DFT results

At the r2SCAN + spin-orbit coupling level, holes in Rb2PdI2Br4 in I4/mmm (remark: The undoped crystal's own electrons and holes change the coefficient by 10 μV/K or more up to 10¹⁸ per cm³ at 300 K, up to 10¹⁹ at 600 K and up to 10²⁰ at 900 K, and the second set's often at heavier doping and lower temperature too. Those values, of which some even have their sign reversed, hang on the gap, and on giving electrons and holes the same relaxation time. r2SCAN usually makes a gap too narrow. HSE06 gives these bands a gap of 0.85 eV) shows a Seebeck coefficient at 900 K (doping 1e+18 per cm³) of -244 μV/K, a Seebeck coefficient at 900 K (doping 1e+19 per cm³) of -213 μV/K, a Seebeck coefficient at 900 K (doping 1e+20 per cm³) of 163 μV/K and a Seebeck coefficient at 900 K (doping 1e+21 per cm³) of 136 μV/K.